Computed values

Compound & Space group & Case & Method & Remark & Result & expt. \\
\hline
Re2SSeTe2 & P3m1 & - & LDA & doubtful: it includes the strain energy of another functional's geometry & formation energy per atom -0.03 eV atom⁻¹ & - \\
ZrW2SeS5 & Cm & - & LDA & doubtful: it includes the strain energy of another functional's geometry & formation energy per atom -0.94 eV atom⁻¹ & - \\
ZrCuGe & P4/nmm & - & MACE-MPA-0 (machine-learned potential) & - & Voigt–Reuss–Hill shear modulus 62.59 GPa; Young's modulus E in the Hill approximation 158.9 GPa; elastic stiffness c11 192.5 GPa; elastic stiffness c12 84.03 GPa; elastic stiffness c13 84.03 GPa; elastic stiffness c33 152.1 GPa & - \\
Ag3HfF7 & Cm & - & SevenNet-0 (machine-learned potential) & without LO-TO splitting & top zone-centre optical mode 518 cm-1 & - \\
LaAlF6 & Fm-3m & -1% [110] uniaxial strain & CHGNet 0.3.0 (machine-learned potential) & - & energy relative to the unstrained structure 0.069 meV/atom; σ_uniaxial (tensile > 0) -0.142 GPa & - \\
UPt2In & I4/mmm & +3% biaxial (001) strain at constant perpendicular cell length & rev-vdW-DF2 & - & total magnetic moment per atom 0.00 μB/atom & - \\
DyAgCu4 & F-43m & +2% biaxial (111) strain at constant perpendicular cell length & r²SCAN & - & total magnetic moment per atom 0.83 μB/atom & unstrained DyAgCu4 (AuBe5 type, F-43m): saturation moment per atom 1.47 μB (polycrystal, 4.2 K, extrapolated to infinite field, Faraday magnetization) \\
hexagonal diamond silicon & - & - & Tersoff (force field) & - & elastic stiffness c44 45.39 GPa; VRH Poisson's ratio 0.274; Vickers hardness predicted by an empirical model 7.847 GPa; vL (polycrystal) 8.473 km/s; speed of sound (shear waves, polycrystal) 4.725 km/s; elastic-constant Debye temperature TD 576.7 K & Si (Fd-3m): Vickers hardness 11.7 GPa (175 g load), longitudinal speed of sound 8.43 km/s (approximate), Debye temperature 625 K (approximate value); Si (cubic, Fd-3m): transverse speed of sound 5.344 km/s (0 K); Si (diamond cubic, Fd-3m): Poisson's ratio 0.28 (300 K, (100) orientation) \\